{"compound": "an extra N atom in amorphous W36Si14N50", "system": "mean over cells", "method": "r2SCAN", "remark": "not checked against measurements; an unconverged hop may be higher; one hop may have a higher saddle; leaves out a cell with no converged saddle; exchange with the host's own atoms wasn't searched, and may be easier; a learned potential made the glass", "ZPE correction to the permeation activation energy, relative to gaseous N2 [eV]": 0.01, "zero-point vibrational correction to Ea for diffusion [eV]": -0.02}
{"compound": "additional Cl atom in a-Ta4N", "system": "mean over cells", "method": "r2SCAN", "remark": "not checked against measurements; a learned potential made the glass", "ZPE correction to the permeation activation energy, relative to gaseous Cl2 [eV]": 0.03}